| Crystal | Symmetry | System | Theory | Remark | Result |
|---|---|---|---|---|---|
| clean Si0.5Ge0.5(100) with the p(2×2) buckled-dimer reconstruction | - | recoil ejection of Si from the surface, kick 25° from the outward normal at a random open azimuth to the Si atom, which has 3 Si-Ge bonds to the surface and lies 0.88 Å below the highest atom, 1.22 nm² cell at 0 K, one trajectory after a recoil of 6.818 eV | r2SCAN molecular dynamics | - | pull-back force on Si at 93.01 fs 0.36 eV/Å; pull-back force on Si at 118.68 fs 0.26 eV/Å |
| C in place of one Ru atom 0.2 Å below the Ru/Si-terminated CsCl-type RuSi(110) surface | - | C relaxes off the site | BEEF-vdW on rescaled rev-vdW-DF2 geometries | the same calculation in rev-vdW-DF2 missed its lab check on pure metals | substitution energy of C for Ru (C referenced to gas-phase CH4 minus 2 H2, Ru to solid Ru) 3.85 eV; E_segr from a like site at 4.2 Å depth to this site (negative if exothermic) -1.43 eV |
| O vacancy with added H near the amorphous HfO2/amorphous In3GaZn2O8 interface | - | a-HfO2 side of interface 1, d = 2.0 Å | DFT-r2SCAN | one site in one model; shallow levels aren't counted; the passivant doesn't stay bonded at the defect; its depth differs with its charge | q for E_VBM ≤ E_F ≤ E_CBM in a-In3GaZn2O8 3 e |
| PtPb | P63/mmc | r2SCAN structure | r2SCAN + Boltzmann transport with a constant mean free path | not checked against measurements | three-axis-averaged transverse orbital Δρ/ρ(0) at Bℓ = 100 T nm (ℓ the mean free path) 0.82 %; three-axis-averaged transverse orbital Δρ/ρ(0) at Bℓ = 1000 T nm (ℓ the mean free path) 27 %; longitudinal orbital magnetoresistance Δρ/ρ at Bℓ = 100 T nm, averaged over three axes 0.46 %; longitudinal orbital magnetoresistance Δρ/ρ at Bℓ = 1000 T nm, averaged over three axes 14 % |
| gas-phase ion-pair formation e⁻ + Sn(tBu)(NMe2)2 → Sn(tBu)(NMe2)⁺ + NMe2⁻ + e⁻ | - | - | ωB97M-V//ωB97X-D3(BJ) | not checked against measurements | thermochemical onset at 0 K 7.73 eV |
| wurtzite ZnO | P63mc | interstitial Cu | r2SCAN with HSE06 band edges + a hydrogenic model with r2SCAN's band mass | a lower state may be missing; less sure for a partly filled d or f shell; the host's gap may be too narrow | transition level ε(+/0) measured from the VBM 2.51 eV; donor ionization energy (+/0) 0.03 eV |
| bare Ru(0001) versus methylated amorphous SiO2 (a model of SiOCH), with 2.8 Si-CH3 and 1.4 OH per nm² | - | initial uptake of tricarbonyl(trimethylenemethane)ruthenium after the inhibitor pentanenitrile (100 Pa; a layer with a one-molecule gap in each cell wherever it stays), precursor at 10 Pa | transition-state theory on r2SCAN+rVV10 (no better than guessing on published processes) | this method missed its lab check on sticking probabilities; first steps on ideal surfaces, not a film's selectivity; one patch of a glass that a learned potential made; the limits are for a further step that takes 1 s or no time; the slab may have a lower form; this approach missed its lab check on selectivity; uptake on Ru(0001) may be too high; uptake on SiOCH may be too low | minimum log10 ratio of the uptake rate on Ru(0001) to that on SiOCH at 250 °C 9.7; minimum log10 ratio of the uptake rate on Ru(0001) to that on SiOCH at 350 °C 8.9; upper limit of log10 of the uptake rate on Ru(0001) over that on SiOCH at 250 °C 11.1; upper limit of log10 of the uptake rate on Ru(0001) over that on SiOCH at 350 °C 12.2 |
| amorphous indium gallium zinc oxide with an atomic ratio of In:Ga:Zn = 2:1:1 | - | O atom (bonded to 2 In and 1 Ga; 3.89 Å from the defect) at interstitial H (charge -1; as a hydroxyl; nearest metals In at 2.5 Å, In at 2.7 Å, Zn at 2.8 Å, Zn at 2.8 Å and In at 2.9 Å) | LAK on r2SCAN geometries | such values missed their lab check; a learned potential made the glass; the structure isn't a minimum in HSE06; metals trap two of the electrons, and in HSE06 such forms are almost never as stable as charge +1; includes a lasting rearrangement of the glass | NQCC C_Q for ¹⁷O 4.99 MHz |
| NH3 (one molecule) on hexagonal bilayer SiO2 (free-standing, no defects) | - | at its physisorption site | r2SCAN+rVV10 | - | COM distance from the sheet midplane 4.02 Å; angle between the line from the molecule's N to the mean of its H and the normal that points away from the sheet 9 degrees; QTAIM charge of the molecule 0.01 e; minimum H(molecule)–O(membrane) separation 2.70 Å; minimum N(molecule)–O(membrane) separation 3.17 Å; longest N-H bond length in the molecule 1.016 Å |
| SrF2(111) slab | - | reaction Sr* + F* + Zn(C2H5)2(g) → Sr(C2H5)* + ZnF(C2H5)(g) at a top Sr atom (originally bonded to 7 F), surface unit cell of 1.29 nm² | rev-vdW-DF2//r2SCAN+rVV10 | not checked against measurements | ΔE_uptake of the ligand 2.01 eV |
| Ir(C2H4)_ads → Ir_ads + C2H4_ads on iridium (211) | - | - | rev-vdW-DF2 | this method puts whole depositions too far uphill | Δ_rE for separately adsorbed species 0.06 eV |
| wurtzite AlN containing 8.33 at.% lutetium relative to total cations | - | (0001) film, -1% epitaxial strain, one Al44Lu4N48 SQS supercell | DFT (LDA) | not checked against measurements | basal-plane static dielectric constant at fixed strain 8.37; low-frequency dielectric constant for E ∥ c, clamped cell 10.04 |
| titanium disilicide | Fddd | titanium-site palladium (Pd_Ti), chemical potentials bounded by the elemental phases or spontaneous vacancy formation, competing compounds not considered | optB86b-vdW on r2SCAN geometries | not checked against measurements | dissolution energy of Pd from bulk Pd (Ti-rich) 1.54 eV; dissolution energy of Pd from bulk Pd (Si-rich) -0.11 eV |
| wurtzite-type GaN with magnesium substituted on 16.7% and silicon on 16.7% of the cation sites | - | stress-free, one Ga32Mg8Si8N48 SQS, homogeneous ferroelectric reversal along the path through the layered-hexagonal nonpolar reference | HSE06 on r2SCAN+rVV10 geometries | not checked against measurements | transition-state energy for polarization switching, relative to the initial polar state 428.5 meV per formula unit |
| amorphous indium gallium zinc oxide with an atomic ratio of In:Ga:Zn = 5:1:3 | - | Zn atom (bonded to 4 O; 2.61 Å from the defect) at an O vacancy holding one H (charge +1; as H on metal; the missing O was bonded to 3 In and 1 Zn; nearest metals In at 1.9 Å, In at 2.5 Å, In at 2.5 Å, Zn at 2.6 Å and In at 3.3 Å) | DFT-r2SCAN | not checked against measurements; a learned potential made the glass; includes a lasting rearrangement of the glass; without the cell's charged background, about 0.2 eV higher per unit of positive charge; with the core hole its sign may differ | initial-state Zn 1s core-level binding energy shift relative to the Zn average in the defect-free film -0.10 eV; initial-state ΔBE(Zn 1s) vs. the same atom without the defect -0.04 eV |
| elementary step SiH4* → SiH3* + H* on the Ni-terminated (100) surface of δ-Ni2Si (axes b < a < c) | - | - | harmonic transition-state theory on RPBE//rev-vdW-DF2 | - | base-10 logarithm of the forward reaction rate constant in s⁻¹ at 200 °C 13.0; base-10 logarithm of the forward reaction rate constant in s⁻¹ at 300 °C 13.0; base-10 logarithm of the forward reaction rate constant in s⁻¹ at 400 °C 13.0; log10 of the site-normalized backward rate constant in s⁻¹ at unit coverages, 300 °C 9.9; log10 of the probability of reaction per surface impingement from the gas at 300 °C 0.0 |